Simulation summary

[r2SCAN+rVV10] SiH2(NEt2)2 adsorbed on bare Cu(111), coverage 0.67 per nm², intact (remark: this method missed its lab check): adsorption energy, defined as E(adsorbate/surface) − E(surface) − E(free adsorbate) = -1.80 eV
[RPBE-D3//r2SCAN+rVV10] N2O precursor or reactant on a fluorinated monoclinic HfO2(-111) surface with 18.3 fluorine atoms per nm², undissociated, 0.76 molecules/nm² (remark: not checked against measurements; the surface is metastable, as it has a lower form): adsorption energy, defined as E(adsorbate/surface) − E(surface) − E(free adsorbate) = -0.05 eV
[HSE06-D3//r2SCAN+rVV10] Hf(OMe)4 adsorbed on amorphous SiO2 with 4.1 OH per nm², undissociated, 0.69 molecules/nm² (remark: the same calculation in r2SCAN+rVV10 missed its lab check; one small patch, and a learned potential made the glass; counts from the monomer, though the vapour can be largely dimers; the surface is metastable, as it has a lower form): adsorption energy, defined as E(adsorbate/surface) − E(surface) − E(free adsorbate) = -1.36 eV
[RPBE//rev-vdW-DF2] AlFI2 adsorbed on Al/Ir-terminated IrAl(110) (remark: the same calculation in rev-vdW-DF2 missed its lab check; some starts fell apart, so it may be short-lived): energy of adsorption (negative = exothermic) = -2.01 eV, formation energy ΔE_f with respect to solid aluminum and gaseous HF, HI and H2 = -4.97 eV
[rev-vdW-DF2//r2SCAN+rVV10] acetic acid adsorbed on β-Si3N4(0001) with 6.0 NH2 and 6.0 NH per nm², undissociated, 0.67 molecules/nm² (remark: not checked against measurements): adsorption energy, defined as E(adsorbate/surface) − E(surface) − E(free adsorbate) = -0.69 eV
[r2SCAN+rVV10] BuPO3H2 adsorbed on hydroxylated α-Al2O3(0001), with 15.3 bridging OH per nm², coverage 0.73 per nm², intact (remark: not checked against measurements): adsorption energy, defined as E(adsorbate/surface) − E(surface) − E(free adsorbate) = -1.58 eV
[RPA+rSE@PBEsol//r2SCAN+rVV10] SiH3(NMe2) adsorbed on Si(100)-(2×1), with one OH and one H on each dimer, and every OH on the same side of the row, undissociated, 0.85 molecules/nm² (remark: not checked against measurements): adsorption energy, defined as E(adsorbate/surface) − E(surface) − E(free adsorbate) = -0.65 eV
[vdW-DF2] HfCp2Me2 adsorbed on TiN(111), with a full layer of O in the places of the next N, and H on one O in three, undissociated, 1.08 molecules/nm² (remark: not checked against measurements; an idealized termination): adsorption energy, defined as E(adsorbate/surface) − E(surface) − E(free adsorbate) = -0.82 eV
[RPBE//rev-vdW-DF2] CH3F/Co(0001) (remark: the same calculation in rev-vdW-DF2 missed its lab check): energy of adsorption (negative = exothermic) = 0.13 eV, E_f [CH4(g)/HF(g)/H2(g) reference] = 1.34 eV
[r2SCAN+rVV10] octafluorocyclobutane adsorbed on bare rutile TiO2(110), coverage 0.87 per nm², intact (remark: not checked against measurements; depends on the slab's thickness): adsorption energy, defined as E(adsorbate/surface) − E(surface) − E(free adsorbate) = -0.65 eV
[HSE06-D3//r2SCAN+rVV10] Pt(MeCp)Me3 adsorbed on Ge(100)-(2×1), with one H on each dimer atom, coverage 0.78 per nm², intact (remark: not checked against measurements): adsorption energy, defined as E(adsorbate/surface) − E(surface) − E(free adsorbate) = -0.71 eV
[RPBE//rev-vdW-DF2] MoH2Cp2 adsorbed on Mo(111) (remark: the same calculation in rev-vdW-DF2 missed its lab check; some starts fell apart, so it may be short-lived): energy of adsorption (negative = exothermic) = -1.41 eV, E_f [reference phases: Mo(s), CH4(g), H2(g)] = 11.70 eV
[r2SCAN+rVV10//rev-vdW-DF2] CH3CH(CH3)CH3 adsorbed on Ru(10-15) (remark: the same calculation in rev-vdW-DF2 missed its lab check): energy of adsorption (negative = exothermic) = -1.00 eV, formation energy w.r.t. CH4(g) + H2(g) = 1.15 eV
[rev-vdW-DF2//r2SCAN+rVV10] atomic oxygen on bare m-ZrO2(001), adsorbate surface density 0.93 × 10¹⁸ m⁻² (remark: not checked against measurements; the surface is metastable, as it has a lower form): adsorption energy, defined as E(adsorbate/surface) − E(surface) − E(free adsorbate) = -3.25 eV, E_ads (vs. ½ O2) = -0.17 eV
[rev-vdW-DF2] CH4* on Al/Sc-terminated Al3Sc(111) (remark: this method missed its lab check): energy of adsorption (negative = exothermic) = -0.19 eV